DFT results

Calculations on a Pd substitutional on Zn (PdZn) in wurtzite zinc monoxide (P63mc, #186) (charge 0, spin 1, about Cs symmetry, nucleus: Zn with 4 O at 1.96 to 1.99 Å, 3.12 Å from the atom with the most spin, mean of 2 alike) with DD-PBE0 on HSE06 geometries yield a ⁶⁷Zn electric quadrupole coupling e²qQ/h of -4.24 MHz and a spin density integrated over the atom's Voronoi cell of 0.003 electrons.